Computed values

| Formula | Space group | Case | Method | Magnetic moment [μB per atom] |
|---|---|---|---|---|
| rhombohedral CrMn2ZnO6 | R3, rhombohedral | +1.5% equibiaxial strain in (0001) | SOGGA11 | 0.40 |